Computed values

According to RPBE//rev-vdW-DF2, the reaction Ru(PhEt)(chd)* + O* → Ru(cyclo[C(CHCH3)CHCHCHCHCH])(chd)* + OH* on Ru(0001) precovered with 7.5 O per nm² (1.59 nm² cell, PhEt: ethylbenzene, chd: 1,3-cyclohexadiene) has an activation barrier from the separately adsorbed reactants of 0.56 eV.
At the PBE0-D3(BJ)//ωB97X-D3(BJ) level, the gas-phase dissociative electron attachment e⁻ + GeH3(NiPr2) → GeH3⁻ + NiPr2 (remark: not checked against measurements) shows a thermochemical threshold energy at 0 K of 1.21 eV.